DFT results

Within PET-OMat-S+D3(BJ) (machine-learned potential), Au3C6LiNa2 (R32, rhombohedral) is found to have an arithmetic mean of the Voigt and Reuss shear moduli of 19.54 GPa, a Young's modulus (Voigt–Reuss–Hill average) of 50.44 GPa, an elastic modulus C11 of 25.38 GPa, an elastic modulus C12 of 17.61 GPa, an elastic modulus C13 of -5.01 GPa and an elastic modulus C33 of 475.7 GPa.

Br2Cs4FH (P2/m, monoclinic) was studied in GGA-PBEsol, where its arithmetic mean of the Voigt and Reuss shear moduli equals 6.49 GPa, its Young's modulus (Voigt–Reuss–Hill average) equals 16.71 GPa, its maximum phonon frequency at Γ (simulation cell) equals 529.9 1/cm, its Poisson's ratio (Hill) equals 0.288, its longitudinal sound velocity v_l (polycrystalline) equals 2.319 km/s and its aggregate shear-wave velocity V_S equals 1.265 km/s.

Within PET-OMAD-S (machine-learned potential), Cd3Nb (Pm-3m, cubic) is found to have an arithmetic mean of the Voigt and Reuss shear moduli of 53.16 GPa, a Young's modulus (Voigt–Reuss–Hill average) of 137.1 GPa, an elastic modulus C11 of 159.0 GPa, an elastic modulus C12 of 82.83 GPa, an elastic modulus C44 of 66.49 GPa and a Poisson's ratio (Hill) of 0.289.

Within GGA-PBEsol, ordered Ga0.25Al0.75As0.25Sb0.75 (R3m, rhombohedral) is found to have an arithmetic mean of the Voigt and Reuss shear moduli of 31.48 GPa, a Young's modulus (Voigt–Reuss–Hill average) of 79.66 GPa, an elastic modulus C11 of 103.5 GPa, an elastic modulus C12 of 35.17 GPa and an elastic modulus C13 of 30.13 GPa.

Within WC, Ag2Cl6InNa (R3, rhombohedral) is found to have an arithmetic mean of the Voigt and Reuss shear moduli of 7.17 GPa, a Young's modulus (Voigt–Reuss–Hill average) of 20.18 GPa, an elastic modulus C11 of 53.72 GPa, an elastic modulus C12 of 41.02 GPa and an elastic modulus C13 of 29.11 GPa.

Within PET-OMAD-S (machine-learned potential), PtRhRuW (Pmmm, orthorhombic) is found to have an arithmetic mean of the Voigt and Reuss shear moduli of 172.9 GPa, a Young's modulus (Voigt–Reuss–Hill average) of 436.2 GPa, a Poisson's ratio (Hill) of 0.261, a longitudinal sound velocity v_l (polycrystalline) of 5.601 km/s, an aggregate shear-wave velocity V_S of 3.185 km/s and a Debye characteristic temperature from elastic data of 435.4 K.

Within GGA-PBEsol, F3Ge3O4P (P1, triclinic) is found to have an arithmetic mean of the Voigt and Reuss shear moduli of 7.52 GPa, a Young's modulus (Voigt–Reuss–Hill average) of 18.09 GPa, a Poisson's ratio (Hill) of 0.203, a longitudinal sound velocity v_l (polycrystalline) of 2.450 km/s and an aggregate shear-wave velocity V_S of 1.497 km/s.

As2Ge2ScZr (P4mm, tetragonal) was studied in MACE-MPA-0 (machine-learned potential), where its arithmetic mean of the Voigt and Reuss shear moduli equals 30.65 GPa, its Young's modulus (Voigt–Reuss–Hill average) equals 81.80 GPa, its elastic modulus C11 equals 179.6 GPa, its elastic modulus C12 equals 72.69 GPa, its elastic modulus C13 equals 35.28 GPa and its elastic modulus C33 equals 121.0 GPa.

ordered Co2AsPSe0.5S1.5 (P1, triclinic) was studied in GGA-PBEsol, where its arithmetic mean of the Voigt and Reuss shear moduli equals 124.1 GPa, its Young's modulus (Voigt–Reuss–Hill average) equals 297.2 GPa, its maximum phonon frequency at Γ (simulation cell) equals 423.8 1/cm, its alloy formation enthalpy from the R3 parent compounds Co4P4SeS3 and Co4As4SeS3 equals 2.993 meV per atom, its Poisson's ratio (Hill) equals 0.197 and its longitudinal sound velocity v_l (polycrystalline) equals 7.212 km/s.

Ir2O6Sr (P-31m, trigonal) was studied in r²SCAN (remark: doubtful), where its arithmetic mean of the Voigt and Reuss shear moduli equals 38.11 GPa, its Young's modulus (Voigt–Reuss–Hill average) equals 101.8 GPa, its elastic modulus C11 equals 221.3 GPa, its elastic modulus C12 equals 140.7 GPa, its elastic modulus C13 equals 63.60 GPa and its elastic modulus C33 equals 94.20 GPa.

Pd2CuGa (P4/mmm) was studied in PET-OMat-S (machine-learned potential), where its arithmetic mean of the Voigt and Reuss shear moduli equals 55.72 GPa, its Young's modulus (Voigt–Reuss–Hill average) equals 148.5 GPa, its elastic modulus C11 equals 212.3 GPa, its elastic modulus C12 equals 109.9 GPa, its elastic modulus C13 equals 127.3 GPa and its elastic modulus C33 equals 180.3 GPa.

C3NbVW (I4mm, tetragonal) was studied in PET-MAD-S 1.6 (machine-learned potential), where its arithmetic mean of the Voigt and Reuss shear moduli equals 132.7 GPa, its Young's modulus (Voigt–Reuss–Hill average) equals 342.1 GPa, its elastic modulus C11 equals 463.0 GPa, its elastic modulus C12 equals 263.3 GPa, its elastic modulus C13 equals 101.8 GPa and its elastic modulus C33 equals 571.7 GPa.

K2AuCoO4 (Pm) was studied in r²SCAN, where its arithmetic mean of the Voigt and Reuss shear moduli equals 18.06 GPa, its Young's modulus (Voigt–Reuss–Hill average) equals 46.84 GPa, its maximum phonon frequency at Γ (simulation cell) equals 672.4 1/cm, its maximum site-projected spin moment equals 1.627 μ_B, its Poisson's ratio (Hill) equals 0.297 and its longitudinal sound velocity v_l (polycrystalline) equals 3.720 km/s.

Within PET-OMAD-S (machine-learned potential), C4Hf3Mo (Pm-3m, cubic) is found to have an arithmetic mean of the Voigt and Reuss shear moduli of 160.5 GPa, a Young's modulus (Voigt–Reuss–Hill average) of 395.7 GPa, an elastic modulus C11 of 540.5 GPa, an elastic modulus C12 of 100.4 GPa, an elastic modulus C44 of 129.6 GPa and a Poisson's ratio (Hill) of 0.233.

ordered CuIn0.5Ga0.5O2 (Pnnm, orthorhombic) was studied in PET-MAD-S 1.6+D3(BJ) (machine-learned potential), where its arithmetic mean of the Voigt and Reuss shear moduli equals 50.43 GPa, its Young's modulus (Voigt–Reuss–Hill average) equals 136.4 GPa, its Poisson's ratio (Hill) equals 0.352, its longitudinal sound velocity v_l (polycrystalline) equals 5.855 km/s, its aggregate shear-wave velocity V_S equals 2.796 km/s and its Debye characteristic temperature from elastic data equals 407.9 K.

Within PET-OMat-S (machine-learned potential), Ti6PdAs2 (P-62m) is found to have an arithmetic mean of the Voigt and Reuss shear moduli of 56.86 GPa, a Young's modulus (Voigt–Reuss–Hill average) of 149.3 GPa, an elastic modulus C11 of 211.4 GPa, an elastic modulus C12 of 101.4 GPa, an elastic modulus C13 of 102.0 GPa and an elastic modulus C33 of 170.9 GPa.

Al2ScSi2 (P-3m1, trigonal) was studied in PET-OMAD-S (machine-learned potential), where its arithmetic mean of the Voigt and Reuss shear moduli equals 41.76 GPa, its Young's modulus (Voigt–Reuss–Hill average) equals 107.4 GPa, its elastic modulus C11 equals 131.2 GPa, its elastic modulus C12 equals 65.60 GPa, its elastic modulus C13 equals 55.89 GPa and its elastic modulus C33 equals 137.2 GPa.

Zr3InB (Pm-3m) was studied in PET-MAD-S 1.6 (machine-learned potential), where its arithmetic mean of the Voigt and Reuss shear moduli equals 63.98 GPa, its Young's modulus (Voigt–Reuss–Hill average) equals 162.6 GPa, its elastic modulus C11 equals 246.6 GPa, its elastic modulus C12 equals 54.14 GPa, its elastic modulus C44 equals 48.42 GPa and its Poisson's ratio (Hill) equals 0.271.

Within PET-OMat-S (machine-learned potential), C2N2TaZr3 (R-3m, rhombohedral) is found to have an arithmetic mean of the Voigt and Reuss shear moduli of 154.7 GPa, a Young's modulus (Voigt–Reuss–Hill average) of 384.2 GPa, an elastic modulus C11 of 445.3 GPa, an elastic modulus C12 of 134.6 GPa, an elastic modulus C13 of 162.1 GPa and an elastic modulus C33 of 421.9 GPa.

Within SevenNet-l3i5 (machine-learned potential), MgZn7S4O4 (Cm) is found to have an arithmetic mean of the Voigt and Reuss shear moduli of 29.99 GPa, a Young's modulus (Voigt–Reuss–Hill average) of 80.73 GPa, a maximum phonon frequency at Γ (simulation cell) of 511.7 1/cm, an alloy formation enthalpy from the P3m1 parent compounds MgZn7O8 and MgZn7S8 of 82.16 meV per atom, a Poisson's ratio (Hill) of 0.346 and a longitudinal sound velocity v_l (polycrystalline) of 5.392 km/s.

Ni3Rh2 (Immm, orthorhombic) was studied in SevenNet-l3i5 (machine-learned potential), where its arithmetic mean of the Voigt and Reuss shear moduli equals 77.34 GPa, its Young's modulus (Voigt–Reuss–Hill average) equals 208.4 GPa, its Poisson's ratio (Hill) equals 0.347, its longitudinal sound velocity v_l (polycrystalline) equals 5.690 km/s, its aggregate shear-wave velocity V_S equals 2.751 km/s and its Debye characteristic temperature from elastic data equals 397.6 K.

K2Li2Se4Zr (C2/m, monoclinic) was studied in GGA-PBEsol, where its arithmetic mean of the Voigt and Reuss shear moduli equals 20.66 GPa, its Young's modulus (Voigt–Reuss–Hill average) equals 51.40 GPa, its Poisson's ratio (Hill) equals 0.244, its longitudinal sound velocity v_l (polycrystalline) equals 3.961 km/s and its aggregate shear-wave velocity V_S equals 2.306 km/s.

MgMoO4 (Cmcm) was studied in PET-OMAD-S (machine-learned potential), where its arithmetic mean of the Voigt and Reuss shear moduli equals 39.70 GPa, its Young's modulus (Voigt–Reuss–Hill average) equals 97.03 GPa, its Poisson's ratio (Hill) equals 0.222, its longitudinal sound velocity v_l (polycrystalline) equals 5.347 km/s, its aggregate shear-wave velocity V_S equals 3.196 km/s and its Debye characteristic temperature from elastic data equals 446.4 K.

Within GGA-PBEsol, ordered Hg0.25Zn0.75Te0.25S0.75 (Cm, monoclinic) is found to have an arithmetic mean of the Voigt and Reuss shear moduli of 25.29 GPa, a Young's modulus (Voigt–Reuss–Hill average) of 67.07 GPa, a maximum phonon frequency at Γ (simulation cell) of 308.7 1/cm, an alloy formation enthalpy from the Cm parent compounds HgZn3S4 and HgZn3Te4 of 29.04 meV per atom, a Poisson's ratio (Hill) of 0.326 and a longitudinal sound velocity v_l (polycrystalline) of 4.157 km/s.